Simulation summary

Task: estimate the r2SCAN result for SrAcAlO4 (space group I4mm).
Answer: hydrostatic piezoelectric charge coefficient 6.1 pC/N, minimum principal strain per unit electric field along the polar axis -9.3 pC/N, largest shear piezoelectric strain constant 26.2 pC/N and k²_max (thickness-shear mode) 14.5 %

Q: What does r2SCAN give for BaAc2CdO5 (space group I4/mcm)?
A: The formation energy is -2.85 eV atom⁻¹.